Calculated properties

Crystal & Space group & Case & Theory & Result \\
\hline
lithium metatitanate (Li$_{2}$TiO$_{3}$) & #36 & - & DD-r2SCANH & calculated band gap 7.4 eV \\
CaNi4Zn2 & P42/mnm & - & r2SCAN meta-GGA & crystallographic density D$_{x}$ 6.93 g/cc; decomposition energy (negative if stable) 58 meV per atom; cohesive energy 3.53 eV atom⁻¹; density of states at the Fermi level 0.53 per eV per atom \\
MgLa$_{2}$Ge$_{2}$ & #127 & (100) face & PET-MAD & E$_{TS}$ for NH$_{3}$ dissociation (relaxed and evaluated with an ML potential) -0.58 eV; ΔE$_{ads}$ of undissociated NH$_{3}$ (relaxed and computed with an ML potential) -1.16 eV; MLIP energy of adjacent coadsorbed NH$_{3}$ fragments (MLIP-relaxed structures) -2.01 eV \\
TaTi$_{2}$AgS$_{6}$ & #148 & - & r2SCAN meta-GGA & V/N 20 Å³ per atom \\
CaNa$_{2}$Sb$_{4}$O$_{12}$ & #148 & - & r2SCAN meta-GGA & crystallographic density D$_{x}$ 5.08 g/cc; decomposition energy (negative if stable) 2 meV per atom; cohesive energy 4.47 eV atom⁻¹ \\
BiPtI & P-3m1 & - & r2SCAN+rVV10 & interlayer slip barrier per unit area 2.48 meV Å⁻² \\
In2O3: In2O3 with 2 Ga, 1 O and 1 Si added, and 3 In removed, in charge state −1, structure e041eb & - & - & r2SCAN meta-GGA & ΔE vs. initial structure -0.50 eV \\
GaSe doped to 10^18.31 cm⁻³ with beryllium and grown at 620 °C with the anion chemical potential a fraction 1 of the way from the anion-poor to the anion-rich limit & - & - & VASP (PBEsol) & log10 of the hole concentration in cm⁻³ 17.78; compensating charge density (log10 of the value in cm⁻³) 15.25; dopant supersaturation 0.232 eV \\
Th3CN2 & Immm & - & r2SCAN meta-GGA & heat of formation -1.3 eV atom⁻¹ \\
CsCl-type AlPd & - & - & r2SCAN meta-GGA & net magnetization 0.0 μB/atom \\
IrOsSc$_{2}$ & #225 & (111) face & r2SCAN meta-GGA & surface energy γ 2.5 J m⁻² \\
MgO: MgO with 1 B and 1 N added, and 2 Mg and 1 O removed, in charge state −2, structure a31b03 & - & - & our DFT code (PBEsol) & ΔE vs. initial structure -0.73 eV \\
Zn$_{4}$Mg$_{3}$Ge$_{4}$TeO$_{18}$ & #143 & - & r2SCAN meta-GGA & V/N 10 Å³ per atom \\
LaCuAs2 & I4/mmm & - & r2SCAN meta-GGA & heat of formation -1.0 eV atom⁻¹ \\
B2 BeCo & - & - & r2SCAN meta-GGA & heat of formation -0.2 eV atom⁻¹ \\
Ti Σ7(21$\bar{3}$0) grain boundary with B and Ni solutes & - & - & our DFT code (PBE) & grain boundary energy per unit area -0.142 J m⁻²; energy change on solute segregation -0.872 eV per solute; excess volume per GB area ΔV/A 0.375 Å \\